DFT results

formula; space group; system; theory; remark; surface energy [J/m2]; observed
(100)-oriented Al3Ga surface; P21/m; 19.9 Å film; r²SCAN; doubtful: it includes the strain energy of another functional's geometry; 0.74; -
(100)-oriented TiZrO4 surface; Pmn21; 3.9 Å film; rigid-ion Morse (force field); -; 0.83; -
(110)-oriented face-centered cubic Pd surface; -; 9.8 Å film; PBEsol; doubtful: it includes the strain energy of another functional's geometry; 1.99; Pd (fcc, Fm-3m): mean surface energy = 2.1 J/m²
(010)-oriented α-CaH2 surface; -; 7.1 Å film; PBE; doubtful: it includes the strain energy of another functional's geometry; 0.64; -
(11-20)-oriented norsethite MgBaC2O6 surface; R-3m; 5.0 Å film; MACE-MPA-0 (machine-learned potential); -; 0.81; -
(001)-oriented pyrite FeS2 surface; -; 5.3 Å film; PET-OMat-S (machine-learned potential); -; 1.02; -
(001)-oriented C11b NbSi2 surface; I4/mmm; 12.3 Å film; PBEsol; -; 1.97; -
(100)-oriented CuRhF8 surface; Imm2; 9.3 Å film; SevenNet-l3i5 (machine-learned potential); -; 0.51; -
(110)-oriented Cd2LaCa surface; Fm-3m; 8.1 Å film; PET-OMAD-S (machine-learned potential); -; 0.65; -
(010)-oriented SnIn surface; C2/m; 8.2 Å film; SevenNet-l3i5 (machine-learned potential); -; 0.25; -
ZrVN2; R-3m; (10-10) surface, 4.5 Å film; PET-MAD-S 1.6 (machine-learned potential); -; 2.36; -
(11-20)-oriented L11 CuNi surface; -; 7.4 Å film; PBE; doubtful: it includes the strain energy of another functional's geometry; 2.02; -
(11-20)-oriented HgMgSeTe surface; R3m; 8.9 Å film; WC; doubtful: it includes the strain energy of another functional's geometry; 0.27; -
(101)-oriented tetragonal TiH2 surface; -; 10.2 Å film; r²SCAN; doubtful: it includes the strain energy of another functional's geometry; 1.36; -
(11-20)-oriented δ′-NbN surface; -; 10.4 Å film; PBEsol; doubtful: it includes the strain energy of another functional's geometry; 2.90; -
(11-20)-oriented AlInPSb surface; R3m; 10.8 Å film; PBE; -; 0.54; -
PtCoOSe; R3m; (11-20) surface, 9.4 Å film; PET-OMAD-S (machine-learned potential); -; 0.80; -
(110)-oriented Ta surface; Im-3m; 21.1 Å film; PBE; -; 2.30; Ta (bcc, Im-3m): mean surface energy = 2.8 J/m²
hcp Mg; P63/mmc; (0001) surface, 5.2 Å film; PET-MAD-S 1.6 (machine-learned potential); -; 0.64; Mg (P63/mmc): mean surface energy = 0.79 J/m²
Al2O3; R-3; (11-20) surface, 4.8 Å film; PBE; doubtful: it includes the strain energy of another functional's geometry; 1.41; Al2O3 (phase not stated): mean surface energy = 0.905 J/m² (polycrystal)
SiGe2N4; P21/m; (010) surface, 6.0 Å film; optB88-vdW; doubtful: it includes the strain energy of another functional's geometry; 2.34; -
(11-20)-oriented IrRu surface; R-3m; 5.4 Å film; rev-vdW-DF2; doubtful: it includes the strain energy of another functional's geometry; 3.45; -
(001)-oriented Zn2Cu3 surface; Immm; 6.7 Å film; PET-OMat-S (machine-learned potential); -; 1.57; -
(11-20)-oriented FeMnTe2 surface; P-3m1; 4.1 Å film; PET-OMat-S (machine-learned potential); -; 0.19; -